DFT results

At the r2SCAN ΔSCF on r2SCAN+rVV10 geometries level, a Cl atom (in Cl2Si; bonded to Si; one of 2 alike) of reacted SiCl2 (turned into Cl2HOSi (with OH from the slab, on Si)) on Si(100)-(2×1):H,OH with one of each on every dimer and all OH along the same edge of the row (coverage 0.85 per nm²) (remark: its lab check passed, but had no case like this; the surface is metastable, as it has a lower form; other products may be lower) shows a Cl 2p3/2 BE (vs. E_vac of the adsorbate-free surface, one-point calibration to experiment) of 204.16 eV.

According to HSE06 ΔSCF on r2SCAN+rVV10 geometries, a Cl atom (in Cl5W; bonded to W; Cl-W 2.26 Å; one of 2 alike) of reacted WCl6 (split into Cl5W (on Hf and O) and Cl (on Hf)) on pristine (-111) facet of m-HfO2 (coverage 0.76 per nm²) (remark: its lab check passed, but had no case like this; other products may be lower; less sure, as electrons probably drifted into a level that the hole pulls down) has a Cl 2p3/2 BE (vs. E_vac of the adsorbate-free surface, one-point calibration to experiment) of 204.66 eV.

At the r2SCAN ΔSCF on r2SCAN+rVV10 geometries level, a Cl atom (in Cl5Ga2; bonded to 2 Ga) of the adsorbed product of the step O-H* + Ga2Cl6 → O-Ga2Cl5* + HCl on hydroxylated α-Al2O3(0001) slab carrying 15.3 bridging OH groups per square nanometer of surface (coverage 0.73 per nm²) (remark: its lab check passed, but had no case like this; the product may have lower forms) shows a Cl 2p3/2 BE (vs. E_vac of the adsorbate-free surface, one-point calibration to experiment) of 203.11 eV.

According to r2SCAN ΔSCF on r2SCAN+rVV10 geometries, a Cl atom (bonded to Mo) of intact adsorbed MoO2Cl2 on adsorbate-free Cu(100) (coverage 0.99 per nm²) (remark: its lab check passed, but had no case like this; at best metastable, as a reacted form is lower; a charge-transfer final state, so the main line may lie higher) has a Cl 2p3/2 core-level binding energy relative to EF (calibrated against one experimental peak) of 198.44 eV.